crystal, space group, theory, calculated band gap [eV]
RuCuAl, F-43m, DFT (LDA), 0.00